Computed values

Calculations on Ge7Si [No. 115] (under biaxial strain of -0.8% in the (001) plane) with GFN1-xTB (tight binding) yield an elastic strain energy of 1.024 meV per atom and a mean in-plane stress (negative in compression) of -0.874 GPa.

With r2SCAN meta-GGA, we obtain for Co8In3Mn4Zn [No. 221] (under biaxial strain of -1% in the (110) plane) (remark: doubtful) an elastic strain energy of 2.038 meV per atom and a mean in-plane stress (negative in compression) of -2.858 GPa.

With GAM, we obtain for D019 Fe3Ga (under biaxial strain of +3% in the (0001) plane) (remark: doubtful) an elastic strain energy of 16.08 meV per atom and a mean in-plane stress (negative in compression) of 7.146 GPa.

With CHGNet 0.3.0 (machine-learned potential), we obtain for Hf12STe3 [No. 1] (under biaxial strain of +3.6% in the (001) plane) an elastic strain energy of 22.13 meV per atom and a mean in-plane stress (negative in compression) of 4.345 GPa.

With PET-MAD-S 1.6 (machine-learned potential), we obtain for Cd4S5Zn [No. 160] (under biaxial strain of +1.6% in the (0001) plane) an elastic strain energy of 3.789 meV per atom and a mean in-plane stress (negative in compression) of 1.533 GPa.

With MACE-MPA-0 (machine-learned potential), we obtain for Hg2Zn5S5Se2 [R3m] (+0.8% biaxial strain in the (0001) plane) an elastic strain energy of 1.017 meV per atom and a mean in-plane stress (negative in compression) of 0.874 GPa.

Calculations on CuInTe2 [No. 31] (under biaxial strain of -3% in the (001) plane) with PET-OMAD-S (machine-learned potential) yield an elastic strain energy of 8.915 meV per atom and a mean in-plane stress (negative in compression) of -1.617 GPa.

Calculations on Al3Cu2 [No. 164] (under biaxial strain of -1.6% in the (10-10) plane) with PET-OMat-S (machine-learned potential) yield an elastic strain energy of 3.552 meV per atom and a mean in-plane stress (negative in compression) of -2.353 GPa.

With PET-OMAD-S+D3(BJ) (machine-learned potential), we obtain for MgGeO3 [R3] (-3.6% biaxial strain in the (0001) plane, other dimensions held) an elastic strain energy of 41.27 meV per atom and a mean in-plane stress (negative in compression) of -21.03 GPa.

With HSE06 hybrid DFT, we obtain for CoCu4Nb [No. 216] (under biaxial strain of -1.5% in the (001) plane) an elastic strain energy of 5.740 meV per atom and a mean in-plane stress (negative in compression) of -5.062 GPa.

With PET-MAD-S 1.6 (machine-learned potential), we obtain for BaLa2O4 [Cmcm] (+1.5% uniaxial strain along [100]) an elastic strain energy of 2.052 meV per atom and a uniaxial stress (+ tensile, − compressive) of 2.338 GPa.

With SevenNet-l3i5 (machine-learned potential), we obtain for Ni2CoCuIn2 [P3m1] (+3% biaxial strain in the (0001) plane, other dimensions held) an elastic strain energy of 23.31 meV per atom and a mean in-plane stress (negative in compression) of 8.183 GPa.